Calculations on a (110)-oriented CsCl-type CaPd surface (7.4 Å thin film) with DFT-r2SCAN yield a γ_surf of 0.83 J m⁻².

Calculations on the (100) surface of ScRu4Sn6 (space group I-42m) (10.2 Å film) with DFT-PBEsol yield a γ_surf of 1.71 J m⁻².

With DFT-PBEsol, we obtain for a (100)-oriented Cs2HfCl4Br2 surface (space group #12) (12.7 Å thin film) a γ_surf of 0.10 J m⁻².

With HSE12s, we obtain for a (010)-oriented ZrTi2Nb6 surface (space group #12) (6.9 Å thin film) (remark: doubtful: it includes the strain energy of another functional's geometry) a γ_surf of 2.07 J m⁻².

With PET-OMat-S (machine-learned potential), we obtain for a (10-10)-oriented HfN surface (space group #194) (8.1 Å thin film) a γ_surf of 1.53 J m⁻².

Calculations on the (100) surface of HfFeNiSi2 (space group I-4m2) (7.4 Å film) with HISS (remark: doubtful: it includes the strain energy of another functional's geometry) yield a γ_surf of 1.85 J m⁻².

With BEEF-vdW, we obtain for a (101)-oriented Ti4FeRh surface (space group #123) (5.7 Å thin film) (remark: doubtful: it includes the strain energy of another functional's geometry) a γ_surf of 2.32 J m⁻².

With DFT-HSE06, we obtain for a (101)-oriented Sc5PtAu4 surface (space group #123) (9.9 Å thin film) (remark: doubtful: it includes the strain energy of another functional's geometry) a γ_surf of 1.52 J m⁻².

With r2SCAN+D3(BJ)-ATM, we obtain for a (11-20)-oriented KAsF6 surface (space group #166) (11.2 Å thin film) a γ_surf of 0.18 J m⁻².

Calculations on a (110)-oriented W2PtPd3 surface (space group #25) (6.8 Å thin film) with r2SCAN+SOC (remark: doubtful: it includes the strain energy of another functional's geometry) yield a γ_surf of 2.19 J m⁻².

Calculations on a (10-11)-oriented omega-phase Ti surface (20.5 Å thin film) with SG4 (remark: doubtful: it includes the strain energy of another functional's geometry) yield a γ_surf of 2.25 J m⁻². In the lab, Ti (P63/mmc) shows a mean surface energy of 1.7 J/m².

Calculations on the (010) surface of Sr2LuBiO6 (space group P21/c) (11.9 Å film) with HSE12s+SOC (remark: doubtful: it includes the strain energy of another functional's geometry) yield a γ_surf of 1.23 J m⁻².

With DFT-PBEsol, we obtain for the (100) surface of BaAgInP2 (space group C2/m) (12.9 Å film) a γ_surf of 0.38 J m⁻².

Calculations on a (100)-oriented Sc5AsTe5 surface (space group #12) (12.0 Å thin film) with DFT-HSE06 (remark: doubtful: it includes the strain energy of another functional's geometry) yield a γ_surf of 0.98 J m⁻².

With DFT-PBEsol, we obtain for a (100)-oriented LaFeGe3 surface (space group #107) (6.5 Å thin film) a γ_surf of 1.30 J m⁻².

With DFT-HSE06, we obtain for the (110) surface of Ba2As (space group Fm-3m) (16.4 Å film) (remark: doubtful: it includes the strain energy of another functional's geometry) a γ_surf of 0.45 J m⁻².

With WC, we obtain for a (100)-oriented WPt5 surface (space group #65) (5.8 Å thin film) (remark: doubtful: it includes the strain energy of another functional's geometry) a γ_surf of 2.75 J m⁻².

Calculations on a (010)-oriented Cs2PdTe2 surface (space group #71) (12.3 Å thin film) with SevenNet-0 (machine-learned potential) yield a γ_surf of 0.17 J m⁻².

With r2SCAN+SOC, we obtain for a (110)-oriented Ta2MoPd surface (space group #123) (4.6 Å thin film) a γ_surf of 2.29 J m⁻².

Calculations on a (010)-oriented RaN2 surface (space group #15) (4.5 Å thin film) with PET-MAD-S 1.6 (machine-learned potential) yield a γ_surf of 0.64 J m⁻².

Calculations on the (100) surface of In5P2As3 (space group I-4m2) (8.5 Å film) with DFT-HSE06 yield a γ_surf of 0.58 J m⁻².

With DFT-HSE06, we obtain for a (001)-oriented NbCoGe surface (space group #62) (10.6 Å thin film) (remark: doubtful: it includes the strain energy of another functional's geometry) a γ_surf of 3.07 J m⁻².

With DFT-PBEsol, we obtain for a (001)-oriented perovskite GdVO3 surface (10.5 Å thin film) (remark: not the ground state) a γ_surf of 1.43 J m⁻².

Calculations on a (11-20)-oriented CdCN2 surface (space group #166) (12.3 Å thin film) with DFT-HSE06 yield a γ_surf of 0.45 J m⁻².